At the the study of a defect (r2SCAN+rVV10, against HSE06's band edges) level, the Ag_Cu defect in monoclinic Cu3Ga3Te4Se2 [No. 5] shows a mid-gap defect formation energy in the most favourable chemical-potential limit of 0.11 eV.

At the DFT (r2SCAN) level, tetragonal Ba6Ga2O8(O2) [No. 87] shows a mass density of 5.79 g/cc, an energy relative to the most stable decomposition products of 28 meV atom⁻¹ and an energy of cohesion of 5.10 eV atom⁻¹.

According to HSEsol, olivine-type cadmium orthogermanate has an E_form of -1.47 eV atom⁻¹.

According to r2SCAN+rVV10, rhombohedral RbTiSe2 [No. 166] (remark: the magnetic order is undecided) has a highest magnetic moment on any atom of 0.85 μB, a magnetization of 0.00 T, a Fermi-level spin polarization magnitude of 0.00 % and an energy gain of the FM state over the most stable alternative spin configuration of -1 meV per magnetic atom.

At the DFT (r2SCAN) level, a neutral O vacancy in Sr3Ru4O12 [I4/mmm] (O-rich) shows a formation enthalpy of 3.08 eV.

At the the study of adsorption in HSE06 (starting from r2SCAN+rVV10's structures) level, the (11-20) rhombohedral Bi3SbTe6 surface [No. 160] (slab: large) shows a CO adsorption energy (HSE06) of -0.03 eV.

According to r2SCAN+rVV10, tetragonal ZnGa2SiAs4 [No. 121] has a mass density of 5.06 g/cc, an energy relative to the most stable decomposition products of 1 meV atom⁻¹ and an energy of cohesion of 3.45 eV atom⁻¹.

At the DFT (r2SCAN) level, orthorhombic Sr2Zn3O5 [No. 71] shows a shear modulus μ of 58 GPa and an elastic modulus of 150 GPa.

At the DFT (r2SCAN) level, hexagonal Zr5CuSb3 [No. 193] shows a mass density of 7.85 g/cc, an energy relative to the most stable decomposition products of -60 meV atom⁻¹, an energy of cohesion of 5.20 eV atom⁻¹ and a density of states at the Fermi energy of 0.48 per eV per atom.

According to DFT (r2SCAN), rhombohedral scandium chromite [No. 148] has an E_form of -3.10 eV atom⁻¹.

According to DFT (r2SCAN), triclinic Ag16Cu8PtO4(PO4)7 [No. 1] has an E_form of -1.11 eV atom⁻¹.

According to PBE0, monoclinic Ca3NiTi8F40 [No. 8] has a calculated VBM–CBM gap of 6.00 eV.

At the r2SCANh level, rhombohedral ScSbTe3 [No. 160] shows a magnetic moment per atom of 0.00 μB/atom.

According to r2SCANh, triclinic LiCa7Si8Te8O48 [No. 1] has a highest magnetic moment on any atom of 0.72 μB and a magnetization of 0.01 T.

At the r2SCAN+rVV10 level, triclinic RuSb16Si16Te47 [No. 1] shows a shear modulus μ of 14 GPa and an elastic modulus of 36 GPa.

According to RPBE, the (100) orthorhombic CuAsTe surface [No. 62] (remark: relaxed again to a volume 9% larger than its try's) has an E_ad of O using RPBE of 1.53 eV, an adsorption energy of CO calculated with the RPBE functional of -0.49 eV and a relative adsorption energy E_ad(O) − E_ad(CO) at the RPBE level of 2.02 eV.

At the r2SCAN+rVV10 level, the (010) orthorhombic RuNbO4 surface [No. 65] shows a surface energy γ of 1.55 J/m2.

According to DFT (r2SCAN), the (010) orthorhombic Ru2Zn2B surface [No. 63] has a surface energy γ of 1.18 J/m2.

At the r2SCAN+rVV10 level, orthorhombic UReB4 [No. 55] shows an incompressibility of 258 GPa.

According to DFT (r2SCAN), orthorhombic CaB2C6 [No. 38] has a shear modulus μ of 85 GPa and an elastic modulus of 212 GPa.

At the DFT (r2SCAN) level, the (010) surface of Zn2SnSiN4 [Pmn21] shows an IP of 5.39 eV.

At the rev-vdW-DF2 level, monoclinic LiSbO2 [No. 15] shows an E_form of -1.67 eV atom⁻¹.

At the r2SCAN+rVV10 level, trigonal Ti6O [No. 162] shows a mass density of 4.76 g/cc, an energy relative to the most stable decomposition products of 12 meV atom⁻¹, an energy of cohesion of 5.51 eV atom⁻¹ and a density of states at the Fermi energy of 0.61 per eV per atom.

According to DFT (r2SCAN), the V_Cu^{0} defect in chalcopyrite copper aluminum disulfide has a net moment change per monovacancy (ΔM_vac) of 0.00 μB.

According to DFT (r2SCAN), monoclinic rubidium carbodiimide [No. 12] has a magnetic moment per atom of 0.00 μB/atom.

According to r2SCAN+rVV10, tetragonal HgTl2Sb [No. 123] has an E_form of 0.05 eV atom⁻¹.

According to r2SCAN+rVV10, the (22-1) monoclinic Ba2GeSb2 surface [No. 14] has an IP of 3.79 eV.

According to r2SCAN+rVV10, rhombohedral Zr3O [No. 167] has a mass density of 6.74 g/cc, an energy relative to the most stable decomposition products of -13 meV atom⁻¹, an energy of cohesion of 6.75 eV atom⁻¹ and a density of states at the Fermi energy of 0.34 per eV per atom.

At the DFT (r2SCAN) level, rhombohedral Th2Zn2Te [No. 166] shows a mass density of 9.21 g/cc, an energy relative to the most stable decomposition products of -60 meV atom⁻¹, an energy of cohesion of 4.17 eV atom⁻¹ and a density of states at the Fermi energy of 0.42 per eV per atom.

At the DFT (r2SCAN) level, the (100) surface of MgInAlTe4 [I-4] shows a surface energy γ of 0.44 J/m2.

According to DFT (r2SCAN), tetragonal ordered Hf0.75Ti0.25O2 [No. 121] has a hole polaron level depth (ε_pol − E_VBM) of 1.71 eV and a self-trapping energy E_ST of a hole of 0.514 eV.

At the DFT (r2SCAN) level, tetragonal Hf5Zn3 [No. 123] shows a mass density of 11.86 g/cc, an energy relative to the most stable decomposition products of 2 meV atom⁻¹, an energy of cohesion of 4.74 eV atom⁻¹ and a density of states at the Fermi energy of 0.58 per eV per atom.